1. trigonal W2MoSe4Te2 (P3m1, no. 156), biaxially strained by +1.5% in the (0001) plane: r2SCAN+D3(BJ) volume 23.3 Å³/atom
2. trigonal ScAgO2 (P3m1, no. 156): HSE06 density 5.832 g/cm³, mean distance to the nearest neighbour 2.120 Å, lattice constant a 3.190 Å, lattice constant c 5.970 Å, mean distance from the O site to its first shell of neighbours 2.244 Å
3. RbTlZn2As2 (P-3m1): HSE06 calculated band gap 1.01 eV
4. hexagonal Zr2RuSi3 (P63/mmc, no. 194): SevenNet-0 (machine-learned potential) bulk modulus 170 GPa
5. monoclinic C7H10O5 (P21, no. 4), under 1 GPa pressure: HSE06+D3(BJ) calculated smallest direct gap 6.332 eV
6. tetragonal Hf3FeIr2 (P4/mmm, no. 123): PBEsol+SOC density of states within about 0.2 eV of the Fermi level 0.708 states/eV per atom, largest spin moment on one atom 0.989 μB, largest orbital moment on one atom, in size 0.040 μB
7. rhombohedral CdSn3S3Te (R3m, no. 160): PET-OMat-S (machine-learned potential) (remark: without LO-TO splitting) highest zone-center phonon frequency 257 cm-1
8. tetragonal Mn2CoGe (P4/mmm, no. 123), (001) plane strained biaxially by +3%, remaining dimensions unchanged: LDA density of states within about 0.2 eV of the Fermi level 0.976 states/eV per atom, mean Fermi velocity 1.803 10⁵ m/s, spin polarisation near the Fermi level -10.08 %, largest spin moment on one atom 2.755 μB
9. tetragonal TaNi6Cd (P4/mmm, no. 123), biaxially strained by -1% in the (001) plane: SevenNet-l3i5 (machine-learned potential) volume 12.5 Å³/atom
10. triclinic C8H8OSe2 (P-1, no. 2): MGGAC (remark: doubtful) mean electron effective mass 6.16 m_e
11. scheelite-type PbWO4 (I41/a), +1% uniaxial strain along [001]: SevenNet-l3i5 (machine-learned potential) energy relative to the unstrained cell 0.275 meV/atom, uniaxial stress, positive in tension 0.556 GPa
12. tetragonal Pb2OSe (P4/nmm, no. 129): BEEF-vdW volume 26.2 Å³/atom
13. tetragonal Sc4PdAg3 (P4/mmm, no. 123): PBEsol+DMFT largest lasting moment of a d shell in the paramagnet 0.000 μB, largest instantaneous moment of a d shell 0.737 μB, mass enhancement of the quasiparticles 1.002
14. rhombohedral Mg3La2O6 (R3m, no. 160): PBEsol (remark: without LO-TO splitting) highest zone-center phonon frequency 703 cm-1
15. tetragonal Cd3Hg2S4Se (I-4m2, no. 119): PET-OMat-S (machine-learned potential) lowest optical phonon at the zone centre (negative if imaginary) 20.91 cm⁻¹
16. tetragonal Sr3Ge2O7 (I4/mmm, no. 139), +3% [110] uniaxial strain: r2SCAN lattice constant a 3.884 Å, lattice constant c 19.79 Å, density 5.788 g/cm³, mean distance to the nearest neighbour 2.071 Å, shortest distance from O to its first shell of neighbours 1.874 Å, longest distance from O to its first shell of neighbours 1.942 Å